DFT results

PBEsol run on YTi₂Ir₂, slab cut parallel to the (100) plane, around 8 Å in thickness, indices relative to the ordered structure's axes, outermost Ir exchanged for Co finished: electronic DOS in a window of about ±0.2 eV centered on the Fermi energy = 1.313 states/eV per atom